With r2SCAN+rVV10, we obtain for the band of the symmetric Si-Cl stretch of Cl bonded to Si (mixed with the Si-Si stretch of Si bonded to three Cl and Si; the higher in wavenumber of 2 such; one mode per cell) at the reacting site after the step SiHCl3(g) → SiCl3* + H* (at the two atoms of one dimer (bare Si and bare Si)) on Si(001)-2×1 surface without adsorbates (in-plane cell area of 2.4 nm²) (remark: not checked against measurements; the product may have lower forms) an out-of-plane IR intensity per cell of 10 km/mol.